Computed values

Task: estimate the DFT-r2SCAN result for ZrTa5NiGe2 (Amm2).
Answer: near-Fermi-level density of states (DOS, window half-width ≈ 0.4 eV) 0.427 states/eV per atom and formation energy referenced to the P-62m phases of Zr6NiGe2 and Ta6NiGe2 37.3 meV per atom

Task: estimate the r²SCAN+D3(BJ) result for I_{Se} (next to 3 Sn) in TaSn3S4Se4 (P2/m) (1 in 8).
Answer: near-Fermi-level density of states (DOS, window half-width ≈ 0.4 eV) 0.257 states/eV per atom